| Crystal | Symmetry | System | Theory | Remark | Result |
|---|---|---|---|---|---|
| ordered In$_{0.625}$Al$_{0.375}$Sb | Cm | neutral indium vacancy (site 1 of 5), supercell size: 48 atoms | LDA | doubtful: the moment doesn't fit the electron count, so bands are partly filled on this k-mesh | net spin moment of the cell 0.644 μB; largest spin moment on one atom 0.123 μB |
| Y4ScAs5 | I4/m | Hf substituting for Sc, 1 in 4 | HSE | - | substitution energy 0.64 eV |
| indium aluminum antimonide In$_{5}$Al$_{2}$Sb$_{7}$ | Imm2 | neutral antimony vacancy (site 1 of 4), vs. pure elements, 28 atoms/cell | BLYP | doubtful: it includes the strain energy of another functional's geometry | defect formation energy 1.58 eV |
| sodium cadmium arsenide NaCdAs | Pnma | (010) surface plane, film thickness 8.9 Å | HISS | - | calculated band gap 0.91 eV |
| Zr2Pd2Cu2GaAl | P-4m2 | - | r²SCAN | - | lattice constant a 4.454 Å; lattice constant c 6.351 Å |
| ZnSnO3 | Pnc2 | - | GGA-PBEsol | without LO-TO splitting | top optical phonon 668 cm-1 |
| ScSb3Se4Te2 | - | sheet | LAK | - | calculated widest gap near the Fermi level 1.208 eV; calculated gap between filled and empty levels 1.208 eV |
| copper nickel oxide Cu$_{2}$NiO$_{3}$ | Pmmn | (010) surface plane, film thickness 4.7 Å | GGA-PBEsol | not the ground state | work function 4.66 eV |
| Sr3YRhO6 | R-3c | - | HSE | - | calculated widest gap near the Fermi level 4.123 eV; calculated gap between filled and empty levels 4.123 eV |
| RhPdNiAl intermetallic | F$\bar{4}$3m | neutral antisite nickel on the palladium sublattice, supercell size: 32 atoms | GGA-PBEsol | - | density of states within about 0.4 eV of the Fermi level 1.184 states/eV per atom; spin polarisation near the Fermi level -46.63 %; net spin moment of the cell 7.112 μB; largest spin moment on one atom 0.627 μB |
| Li$_{6}$Ba$_{4}$TaNbN$_{8}$ | C2 | - | PET-OMAD-S (machine-learned potential) | - | volume 15.1 Å³/atom |
| In$_{4}$NPAs$_{2}$ | P$\bar{4}$2m | - | r²SCAN | - | lattice constant a 5.769 Å; lattice constant c 5.785 Å |
| Rb$_{2}$CaZn$_{2}$Se$_{3}$S | Cm | - | HSE | - | calculated band gap 2.76 eV |
| barium rhodium germanide BaRh$_{3}$Ge$_{2}$ | P6/mmm | lanthanum-on-barium substitution, 1/6 substitution | HSE | - | substitution energy -1.21 eV |
| yttrium scandium zirconium antimonide YSc$_{2}$ZrSb$_{2}$ | I4mm | neutral zirconium vacancy, vs. pure elements, 30 atoms/cell | HSE | doubtful: it includes the strain energy of another functional's geometry | defect formation energy 1.76 eV |
| Sr2CaAs2O8 | R-3m | - | r²SCAN | - | mean electron mass 0.43 m_e |
| Y$_{3}$BiO$_{4}$Se$_{2}$ | Amm2 | - | HSE | - | energy of formation -2.68 eV/atom |
| Cd$_{3}$Zn$_{3}$Se$_{2}$Te$_{4}$ | P3m1 | manganese-on-zinc substitution (site 2 of 3), 1/9 substitution | r2SCAN+rVV10 | doubtful: it includes the strain energy of another functional's geometry | substitution energy -0.07 eV |
| Ta$_{3}$W$_{2}$Mo intermetallic | Cmmm | (010) surface plane, film thickness 6.8 Å | GGA-PBEsol | - | work function 4.80 eV |
| Ta$_{3}$Ru$_{4}$Al intermetallic | P4/mmm | (110) surface plane, film thickness 10.8 Å | r²SCAN | - | surface energy 2.45 J/m2 |
| BaSbAs (11$\bar{2}$0) surface | P3m1 | film thickness 14.4 Å | LDA | - | calculated band gap 0.00 eV |
| cobalt(II) tellurite (CoTeO$_{3}$) | Pnma | (001) surface plane, film thickness 5.3 Å | r²SCAN | not the ground state | surface energy 0.39 J/m2 |
| La$_{2}$Pd$_{3}$InSn$_{4}$ intermetallic | P$\bar{4}$m2 | neutral antisite indium on the tin sublattice (site 1 of 3), vs. pure elements, 30 atoms/cell | HSE | doubtful: it includes the strain energy of another functional's geometry | defect formation energy 0.04 eV |
| ordered Hf$_{0.75}$Ti$_{0.25}$Au | Fmm2 | - | r²SCAN | - | volume 18.7 Å³/atom |